Calculated properties

Formula	System	Method	Remark	Change in the 10 Å migration barrier from the lowest site, relative to r2SCAN [eV]
interstitial Ag atom in a-SiO2 with an OH:Si ratio of 1:6	charge state +1, averaged over cells	RPA on r²SCAN's orbitals	not checked against measurements; the glass is a bond-switching model; from 1 of 3 cells	-0.06
amorphous HfSiO4 with one added K atom	charge state +1, averaged over cells	RPA on r²SCAN's orbitals	not checked against measurements; a learned potential made the glass; a lower path may be missing; from 1 of 3 cells	-0.04